Simulation summary

PBEsol predicts that a neutral Ti vacancy in Ti2CN (R-3m) (28-atom cell, from the pure elements) has a formation energy of 6.16 eV. LDA gives neutral Zr on the Hf site (Zr_{Hf}) in ordered Hf₀.₅Zr₀.₅O₂ (#31) (24-atom cell, from the pure elements) (remark: doubtful: it includes the strain energy of another functional's geometry) a formation energy of 0.30 eV. PBEsol predicts that neutral Si on the N site (Si_{N}) (site 4 of 4) in alpha-trisilicon tetranitride (#159) (28-atom cell, Si-rich) has a formation energy of 4.71 eV. SevenNet-l3i5 (machine-learned potential) predicts that a neutral K monovacancy (V_{K}) in TiNaKO₃ (#15) (36-atom cell, from the pure elements) has a formation energy of 3.01 eV. PBEsol predicts that a neutral O monovacancy (V_{O}) in Hf₂ThO₆ (#162) (27-atom cell, from the pure elements) has a formation energy of 6.83 eV. SevenNet-0 (machine-learned potential) predicts that neutral Sn on the Si site (Sn_{Si}) (site 2 of 3) in ordered Si₀.₅Sn₀.₅ (#44) (30-atom cell, Sn-rich) has a formation energy of 0.37 eV. LDA predicts that a neutral Tl self-interstitial (Tlᵢ) in NaCl-type thallous bromide (32-atom cell, Br-rich) (remark: doubtful: it includes the strain energy of another functional's geometry) has a formation energy of 2.71 eV. LDA gives a neutral In monovacancy (V_{In}) in InAlO₃ (#161) (40-atom cell, from the pure elements) (remark: doubtful: it includes the strain energy of another functional's geometry) a formation energy of 8.97 eV. MACE-MPA-0 (machine-learned potential) predicts that a neutral Al monovacancy (V_{Al}) in aluminum orthophosphate (#82) (under -1% of biaxial strain in the (001) plane, 30-atom cell, from the pure elements) has a formation energy of 13.05 eV. LDA gives neutral In on the Y site (In_{Y}) (site 1 of 2) in ordered YIn₀.₅Ga₀.₅AlN₃ (#1) (36-atom cell, from the pure elements) (remark: doubtful: it includes the strain energy of another functional's geometry) a formation energy of 3.37 eV. SevenNet-0+D3(BJ) (machine-learned potential) gives a neutral S monovacancy (V_{S}) in demicheleite-(Cl) (bismuth sulfide chloride) (#62) (24-atom cell, from the pure elements) a formation energy of 1.70 eV. PBEsol predicts that a neutral Ag monovacancy (V_{Ag}) in silver tantalate (#167) (40-atom cell, from the pure elements) has a formation energy of 0.43 eV. WC predicts that a neutral S vacancy in CuGaSSe (Cc) (under +0.75% of biaxial strain in the (001) plane ({001} on the underlying tetragonal axes), 32-atom cell, from the pure elements) (remark: doubtful: it includes the strain energy of another functional's geometry) has a formation energy of 2.84 eV. PBEsol predicts that neutral interstitial O (Oᵢ) in Pd₂LaSb₂ (#129) (30-atom cell, from the pure elements) has a formation energy of -1.71 eV. RPBE predicts that a neutral Ga monovacancy (V_{Ga}) in alpha-gallia (#167) (40-atom cell, Ga-rich) (remark: doubtful: it includes the strain energy of another functional's geometry) has a formation energy of 8.97 eV. PET-OMAD-S+D3(BJ) (machine-learned potential) gives a neutral O monovacancy (V_{O}) (site 2 of 2) in Ti₃O (#163) (48-atom cell, Ti-rich) a formation energy of 0.11 eV.